DFT results

1. Ni [Fm-3m], B step (close-packed, with a triangular microfacet) on the (111) surface, unreconstructed, one layer high, from the vicinal (775) surface with terraces 13.4 Å wide: RPBE on rescaled PBEsol geometries (remark: the same calculation in r2SCAN+rVV10 missed its lab check) step energy per repeat unit along the edge 328 meV, step energy per unit length 130.5 meV/Å
2. TiN [No. 225], type A step edge (close-packed, square-microfaceted) on the titanium-terminated (111) face, unreconstructed single-layer step, vicinal (335) surface, terrace width 9.5 Å, most stable edge termination in PBEsol at mid-range chemical potentials, lowest-coordinated atom 3-fold N, excess of 1.3 N atoms per period relative to bulk plus terraces: r²SCAN+rVV10 on rescaled PBEsol geometries (remark: this method missed its lab check; a single point with large forces left, so relaxing it would change the energy; run without spin, though a magnetic state lies lower; the unreconstructed terrace may be unstable against steps) step formation energy per period at chemical potentials midway between the elemental limits -995 meV, formation energy per unit length of step edge (chemical potentials centered between the pure-element bounds) -332.3 meV/Å, step energy per repeat unit under Ti-rich conditions (Δμ_Ti = 0 relative to elemental Ti) 1733 meV, step energy per repeat unit under N-rich conditions (Δμ_N = 0 relative to elemental N) -3722 meV
3. Co [No. 194], step along the [-12-10] direction, of the type produced by an offcut toward (0001), on the (10-11)-oriented surface, monolayer-high step on the unreconstructed (20-23) vicinal surface, 10.0 Å wide terraces with closely spaced top two planes, PBEsol minimum-energy edge termination with 7-fold coordinated Co as its least coordinated atom: r²SCAN+rVV10 on rescaled PBEsol geometries (remark: this method missed its lab check; a single point with large forces left, so relaxing it would change the energy; depends on the convention for the terraces' area, here their perpendicular projection) step energy per repeat unit along the edge 239 meV, step energy per unit length 96.8 meV/Å
4. CoSi2, [11-2]-oriented open step edge on the (111) face, CaF2-type, no reconstruction, vicinal (597) with 13.2 Å wide terraces ending in a complete Si-Co-Si trilayer, step one trilayer high, lowest-energy edge (PBEsol, mid-range μ), minimum edge CN = 5 on Si, +1 Si per period vs. bulk plus terraces: LDA on rescaled PBEsol geometries (remark: the same calculation in r2SCAN+rVV10 missed its lab check) step formation energy per period at chemical potentials midway between the elemental limits 1409 meV, formation energy per unit length of step edge (chemical potentials centered between the pure-element bounds) 217.5 meV/Å, step energy per repeat unit under Co-rich conditions (Δμ_Co = 0 relative to elemental Co) 1870 meV, step energy per repeat unit under Si-rich conditions (Δμ_Si = 0 relative to elemental Si) 947 meV
5. W [No. 229], step along the [0-11] direction, of the type produced by an offcut toward (100), on the (211)-oriented surface, no reconstruction, monolayer-high, from the (311) vicinal surface with 7.3 Å wide terraces: LDA on rescaled PBEsol geometries (remark: the same calculation in r2SCAN+rVV10 missed its lab check; depends on the convention for the terraces' area, here their perpendicular projection) step energy per repeat unit along the edge 627 meV, step energy per unit length 141.0 meV/Å